formula, system, theory, remark, Al 2p3/2 core-level shift from the substrate line (final-state part only) [eV]
AlN(0001) surface with three F atoms per four surface Al atoms, "surface Al atom (bonded to 3 N and F; 1.8 Å below the adsorbate-free surface's top heavy atom; one of 2 alike) beside intact adsorbed EtOH, coverage = 1.00/nm2", r2SCAN ΔSCF on r2SCAN+rVV10 geometries, "its lab check passed, but had no case like this; the slab has an unscreened polarization field; a bond of the surface opens", 0.27